Calculated properties

cluster of 6 Mg atoms on the clean β-Si3N4(0001) surface, lowest-lying isomer found, unreacted with the support by r2SCAN+rVV10 (remark: this method missed its lab check; the intact adatom is only metastable; the surface is metastable, as it has a lower form; the flat form isn't level) -> Eb/n relative to isolated adatoms (positive = attractive) -0.46 eV